crystal & case & method & remark & result \\
\hline
Si3Ge (P-4m2) with B on 12.5% of the Ge sites (1.5×10²¹ cm⁻³) & ordered alloy, periodic array of neutral dopants, at the undoped r2SCAN lattice, no spin-orbit coupling & TASK on r2SCAN geometries & not checked against measurements & hole–dopant scattering potential (rms matrix element × cell volume) for states 0.81 Å⁻¹ apart and 0.34 eV from the band edge 24 eV Å³ \\
low-density amorphous InGaZnO4 (5.53 g/cm³) & O atom (bonded to 1 In, 1 Ga and 1 Zn; to 1 In, 1 Ga and 2 Zn without the defect; 2.74 Å from the defect) at an O vacancy holding one H (charge +1; as H on metal; the missing O was bonded to 2 In and 1 Ga; nearest metals In at 2.0 Å, In at 2.2 Å, Ga at 2.9 Å, Ga at 3.1 Å and Zn at 3.2 Å) & r2SCAN & not checked against measurements; a learned potential made the glass; without the cell's charged background, about 0.2 eV higher per unit of positive charge; with the core hole its sign may differ & initial-state O 1s core-level shift (CLS) from the mean O binding energy in the defect-free film -0.20 eV; initial-state chemical shift of the O 1s XPS binding energy from the same atom's defect-free value -0.14 eV \\
amorphous HfSiO4 & reaction Hf-O + H2 → Hf-H + H-O of one molecule with one Hf-O bond, at one 1.94 Å bond picked for a low transition state and for a low product, with the attacked Hf bonded to 7 O, and the leaving O to 2 Hf at an angle of 122° to the bond & rev-vdW-DF2 on r2SCAN+rVV10 geometries & not checked against measurements; a learned potential made the glass; other bonds change too; the search is unsure in glasses with a metal & relative energy ΔE of the reactant complex (free gas + empty glass = 0) 0.41 eV \\
reaction Ti(N(CH3)2)(NH)* → Ti(HN(CH3)2)N* on N/Ti-terminated TiN(100) & - & RPBE//rev-vdW-DF2 & this method puts whole depositions too far uphill & energy of reaction with all species adsorbed separately 0.73 eV \\
tetragonal TaNi3 & r2SCAN-relaxed structure & PBEsol & - & average Fermi velocity 4.93 ×10⁵ m/s \\
an isolated pair of neutral Al and La atoms & lowest electronic state found & scalar-relativistic r2SCAN & - & energy spacing of the two most stable electronic configurations identified at an interatomic distance of 0.25 Å 0.16 eV; energy spacing of the two most stable electronic configurations identified at an interatomic distance of 0.3 Å 0.61 eV; energy spacing of the two most stable electronic configurations identified at an interatomic distance of 0.35 Å 0.37 eV; energy spacing of the two most stable electronic configurations identified at an interatomic distance of 0.5 Å 0.16 eV; energy spacing of the two most stable electronic configurations identified at an interatomic distance of 0.6 Å 0.01 eV; energy spacing of the two most stable electronic configurations identified at an interatomic distance of 0.7 Å 0.15 eV \\
Zn-doped rutile TiO2 with 1 Zn replacing Ti and 1 O vacancy per 16 formula units & lowest-energy arrangement identified, zero stress, space group Cm (No. 8), axes of the ideal rutile cell with a ≤ b & LDA & the same calculation in r2SCAN+rVV10 missed its lab check; the cell is polar, so this may be a frozen ferroelectric's response; undoped rutile TiO2 comes out much too soft & soft-mode frequency (E ∥ a) 68 cm⁻¹; polar soft-mode frequency ω_SM along b 68 cm⁻¹; soft-mode wavenumber along c 63 cm⁻¹; soft-mode share of the a-axis lattice permittivity 0.25; relative contribution of the soft mode to the lattice dielectric constant along b 0.25; soft-mode fraction of the ionic dielectric constant along c 0.43 \\
thermal ALD of Mo on Mo(110) from MoO2(acac)2, then HI, then H2 & doses: 10 Pa for 2 s then 100 Pa for 10 s then 100 Pa for 10 s, with 5 s purges, acac: acetylacetonate & a mean-field microkinetic model on RPBE//rev-vdW-DF2 (worse than guessing on published processes) & this model missed its lab check; the model has no sink for the precursor's carbon, so any that stays limits growth; no growth of Mo, with solid Mo2C favoured; that may be false, as this functional puts deposition too far uphill & net Mo gain per ALD cycle at a substrate temperature of 300 °C 0.00 atoms/nm²; net Mo gain per ALD cycle at a substrate temperature of 400 °C 0.00 atoms/nm² \\
a Si vacancy near the interface of Si3N4 on Si(001) & 3.8 Å into the Si from interface 2, at a site bonded to 4 Si & HISS & one site in one model; includes a wider rearrangement of the stack; not converged with the cell's size; the same calculation in HSE06 missed its lab check & effective electron correlation energy, U_eff, of the defect in charge state 0 0.78 eV \\
gas-phase dissociative ionization e⁻ + NHMe → NMe⁺ (rearranged) + H + 2 e⁻ & parent molecule: methylaminyl radical & CCSD(T)//ωB97X-D3(BJ) & not checked against measurements & thermochemical threshold at 0 K 11.18 eV \\
beta-trisilicon tetranitride & carbon substituting for nitrogen, charge 0, spin 1/2, on the N site with 3 Si at a mean 1.73 Å, about C3h symmetry, nucleus: Si with 4 N at 1.73 to 1.74 Å, 3.38 Å from the atom with the most spin, mean of 6 alike & DD-PBE0 on HSE06 geometries & the isotropic part lacks core polarization & isotropic ²⁹Si hyperfine parameter A_iso 1.48 MHz; anisotropic ²⁹Si hyperfine constant b (A∥ = a + 2b) -0.53 MHz \\
bare C54 TiSi2(001) surface & inhibitor layer of trimethoxy(propyl)silane (bound by Si(nPr)(OMe)3 → SiC5H13O2* + CH3O*), 1.57 nm² supercell & RPBE//r2SCAN+rVV10 & r2SCAN+rVV10 missed its lab check on layers' densities and losses; sensitive to the site; the slab has a lower form & stepwise reaction energy per added molecule for a coverage increase from 0 to 0.6 molecules/nm² -0.74 eV; stepwise reaction energy per added molecule for a coverage increase from 0.6 to 1.3 molecules/nm² -0.52 eV; stepwise reaction energy per added molecule for a coverage increase from 1.3 to 1.9 molecules/nm² 1.20 eV \\
Ir(111) (clean surface) & surface Ir atom (bonded to 9 Ir, and to C and Al of the adsorbate; 0.2 Å above the adsorbate-free surface's top heavy atom; one of 2 alike) beside intact adsorbed AlEt3, adsorbed at an areal density of 0.98/nm² & RPBE ΔSCF on r2SCAN+rVV10 geometries & its lab check passed, but had no case like this; partly dissociated, with a bond stretched by over 18% & Ir 4f7/2 core-level binding energy (CLBE, Fermi-level reference, aligned to one measured peak) 60.57 eV; XPS chemical shift of Ir 4f7/2 from the substrate component -0.24 eV \\
α-cristobalite SiO2(101) with 4.9 single silanols per nm² & reaction O-H* + SiMe3(NHSiMe3) → O-SiMe2(NHSiMe3)* + CH4 (first ligand exchange), 1.63 nm² cell & transition-state theory on HSE06-D3(BJ)//r2SCAN+rVV10 with a ωB97M-V cluster correction & r2SCAN+rVV10 missed its lab check on barriers & log10 of the rate constant (s⁻¹) for reaction from the adsorbed state at 100 °C -13.5; log10 of the rate constant (s⁻¹) for reaction from the adsorbed state at 200 °C -8.1; log10 of the rate constant (s⁻¹) for reaction from the adsorbed state at 300 °C -4.6; log10 of the rate constant (s⁻¹) for reaction from the adsorbed state at 400 °C -2.2 \\
the reaction Mo(NH2)Br3* → MoBr3* + NH2* on Mo/N-terminated β-Mo2N(001) & - & RPBE//rev-vdW-DF2 & a reactant or product has no intact minimum; further bonds break past the saddle & activation barrier relative to the adsorbed reactant 1.12 eV \\
free pair of neutral oxygen and magnesium atoms & head-on impact, CM-frame energies, lowest electronic state obtained & scalar-relativistic CCSD(T) & not checked against measurements & distance of closest approach at 3 eV 1.300 Å; distance of closest approach at 10 eV 1.158 Å; distance of closest approach at 30 eV 0.961 Å; distance of closest approach at 100 eV 0.674 Å; distance of closest approach at 300 eV 0.4763 Å; distance of closest approach at 1000 eV 0.3029 Å \\
amorphous In-Ga-Zn oxide (In:Ga:Zn = 1:3:2) & O atom (bonded to 1 In and 2 Ga; 3.22 Å from the defect) at interstitial H (charge -1; as a hydroxyl; nearest metals Zn at 2.4 Å, Zn at 2.5 Å, Zn at 2.8 Å, In at 2.9 Å and Ga at 2.9 Å) & HSE06 on r2SCAN geometries & such values missed their lab check; a learned potential made the glass; metals trap two of the electrons, and in HSE06 such forms are almost never as stable as charge +1 & oxygen-17 quadrupolar coupling C_Q 6.39 MHz \\
cubic boron monoarsenide & carbon substituting for arsenic, most stable configuration of each charge state & DD-r2SCAN & not checked against measurements & defect relaxation volume in charge state -1 at E_F = E_VBM -16.8 Å3; relaxation volume in charge state -1 with the Fermi level at the conduction band minimum -15.8 Å3; strain derivative of the defect formation energy, dE_f/dε, for biaxial tension in the (001) plane, q = -1, E_F at the VBM 234 meV/%; strain derivative of the defect formation energy under uniaxial tension along [110], charge state -1, Fermi level at the VBM 115 meV/% \\
gaseous TeCl2 & name: tellurium dichloride & binary-encounter-Bethe (BEB) theory on Hartree-Fock orbitals with an ωB97M-V threshold & not checked against measurements & ⟨σ_ion v⟩ for Maxwellian electrons at kT_e = 2 eV 4.4e-16 m³/s; ⟨σ_ion v⟩ for Maxwellian electrons at kT_e = 3 eV 3.1e-15 m³/s; ⟨σ_ion v⟩ for Maxwellian electrons at kT_e = 5 eV 1.8e-14 m³/s; ⟨σ_ion v⟩ for Maxwellian electrons at kT_e = 10 eV 8.6e-14 m³/s \\
BaZrO3 with the perovskite structure & (001) film at +3% biaxial strain, space group Ima2, pseudocubic axes a ≤ b & LDA & not checked against measurements; functionals disagree on how polar it is; the cell is polar, so this may be a frozen ferroelectric's response; its symmetry isn't settled & P_ionic from formal oxidation states 6.9 μC/cm² \\
Si at the Ir/TiN coincidence phase boundary with (111) planes facing each other and N-terminated TiN & most stable interstitial site, 1.02 nm² per solute atom, 16:13 coincidence of surface unit cells, 13.9° in-plane rotation, strain in TiN of 0.8% and 0.8% & r2SCAN & not checked against measurements; an idealized interface, with no sites tried inside the TiN & E_seg relative to a substitutional site in bulk Ir (negative if bound) -1.12 eV \\
gaseous MoOCl4 & - & PBE0-D3(BJ) & - & μ 0.14 D; HOMO energy (E_HOMO) -8.86 eV; computed HOMO-LUMO gap 3.27 eV; vibrational zero-point energy 23.4 kJ mol⁻¹; standard molar entropy S°_m(298 K) 379 J/(mol K) \\
amorphous indium gallium zinc oxide with In:Ga:Zn = 1:1:2 & - & HSE06 & a learned potential made the glass; this method's gaps are too narrow, to judge by measurements; larger cells give narrower gaps & computed E_g including tail states 2.49 eV \\
Ti(OiPr)4 adsorbed on hydroxylated monoclinic HfO2(-111), with 2.3 terminal OH, 2.3 bridging OH and 2.3 H2O per nm² & non-dissociative adsorption, θ = 0.57 nm⁻² & RPBE-D3//r2SCAN+rVV10 & not checked against measurements; a bond of the surface opens & E_ads (negative for stable adsorption) -1.65 eV \\